DFT results

tetragonal MgHf₆In (P4/mmm, no. 123) by r2SCAN meta-GGA => ⟨V_Bader⟩(Mg) 6.1 Å³, ⟨V_Bader⟩(Hf) 23.3 Å³, ⟨V_Bader⟩(In) 26.2 Å³